| Crystal | System | Theory | Remark | Result |
|---|---|---|---|---|
| the gas-phase dissociative ionization e⁻ + CHF2CHF2 → CHF2CHF⁺ + F + 2 e⁻ | parent molecule: 1,1,2,2-tetrafluoroethane | B2GP-PLYP-D3(BJ)//ωB97X-D3(BJ) | this method's mean absolute error is over its lab check's limit | reaction threshold energy from thermochemistry at 0 K 14.27 eV |
| bare NiSi(010), in the setting Pnma, whose b is the shortest axis | surface Si atom (bonded to 4 Ni and Si, and to N of the adsorbate; level with the adsorbate-free surface's top heavy atom) beside intact adsorbed N2O, coverage 0.89 per nm² | RPBE ΔSCF on r²SCAN+rVV10 geometries | its lab check passed, but had no case like this; the thin slab distorts; the surface is metastable, as it has a lower form; at best metastable, as a reacted form is lower; a bond of the surface opens | silicon 2p3/2 electron binding energy below the Fermi level after calibration against a single experimental peak 99.64 eV; Si 2p3/2 binding energy shift relative to the substrate peak -0.04 eV |
| Si-doped rutile TiO₂ (1 Si replacing Ti in 8 formula units) | (110) film at +2% biaxial strain, space group P1, the ideal rutile cell's axes a ≤ b | DFT-LDA | not checked against measurements; functionals disagree on how polar it is; for one orientation of the dopants; undoped rutile TiO2 comes out much too soft; includes local shifts around the defects | site-averaged Ti polar displacement δa 0.011 Å; average Ti polar off-centering along b 0.015 Å; site-averaged Ti polar displacement δc 0.035 Å |
| amorphous 1:1:4 indium-gallium-zinc oxide | O atom (bonded to 1 Ga and 2 Zn; 2.70 Å from the defect) at interstitial H (charge -1; as H on metal; nearest metals Zn at 1.7 Å, Zn at 1.7 Å, In at 2.8 Å, Ga at 3.0 Å and Zn at 3.4 Å) | LAK on r²SCAN geometries | such values missed their lab check; a learned potential made the glass; usually not the lowest form at this charge | C_Q(¹⁷O) 4.39 MHz |
| bare tungsten(110) | MoOF4 adsorbed on a full inhibitor layer of (dimethylamino)trimethylsilane (bound by SiMe3(NMe2) → SiC5H14N* + ½ H2; 2.0 per nm²), less one molecule per cell,, 1.48 nm² cell, gas at 10 Pa | transition-state theory on r²SCAN+rVV10 | not checked against measurements; with estimated vibrations | common logarithm of the fraction of sites occupied by the intact molecule at equilibrium at 400 °C, disregarding reactions 0.0 |
| e + VO(NH₂) → O + V(NH₂)+ + 2e (dissociative ionization, gas phase) | - | ωB97M-V//ωB97X-D3(BJ) | not checked against measurements; unsure, as CCSD(T) disagrees | reaction threshold energy from thermochemistry at 0 K 12.64 eV |
| amorphous indium zinc oxide with an atomic In:Zn ratio of 1:2 | Zn atom (bonded to 4 O; 3.90 Å from the defect) at an O vacancy (charge +2; the missing O was bonded to 1 In and 3 Zn; nearest metals Zn at 2.0 Å, Zn at 2.2 Å, In at 2.4 Å, Zn at 2.7 Å and Zn at 3.3 Å) | r²SCAN | such values missed their lab check; a learned potential made the glass; includes a lasting rearrangement of the glass | zinc-67 quadrupolar coupling C_Q -27.7 MHz; quadrupole asymmetry parameter η 0.84 |
| aminated monoclinic HfO₂(001) with bridging NH₂ and OH densities of 3.8 and 3.8 nm⁻² | etch step *Hf + *NH2 + HBr(g) → *Hf-Br + NH3(g) (HBr turning NH2 into NH3), 1.06 nm² cell | RPBE//r²SCAN+rVV10 | not checked against measurements; a better way to the gas may need less; no saddle was found; the surface is metastable, as it has a lower form | overall activation barrier including product desorption (maximum energy increase from any state to a subsequent one) 0.26 eV |
| Al/Sb co-substituted anatase TiO₂ with 1 Al and 1 Sb on the Ti sublattice per 16 f.u. | lowest arrangement found, stress-free, space group Pmm2 | HSE06 on r²SCAN+rVV10 geometries | not checked against measurements | calculated VBM–CBM gap 3.75 eV |
| amorphous SiO2 with 4.1 Si-CH3 per nm² | Cl atom (bonded to Hf; Cl-Hf 2.40 Å; one of 2 alike) of intact adsorbed HfCl4, coverage 0.69 per nm² | PBEsol ΔSCF on r²SCAN+rVV10 geometries | not checked against measurements; one small patch, and a learned potential made the glass; at best metastable, as a reacted form is lower | Cl 2p3/2 binding energy minus that of Cl bonded to Hf in gaseous HfCl₄ -2.93 eV |
| the reaction SiBrI* → SiBr* + I* on Si-terminated C49-TiSi2(021) (axes a < c < b) | - | optB88-vdW//rev-vdW-DF2 | the same calculation in rev-vdW-DF2 missed its lab check; the saddle has no imaginary mode on a rigid slab | Ea from the adsorbed reactant 0.00 eV |
| stack of MoSe2, MoSe2 and WSe2 (bottom to top) in AbA BcB AbA stacking | sites lettered from the bottom, anions in capitals, strained to a common lattice | rev-vdW-DF2 with spin-orbit coupling | not checked against measurements | CBM weight on layer 2 from the bottom 44 %; CBM weight on layer 3 from the bottom 15 % |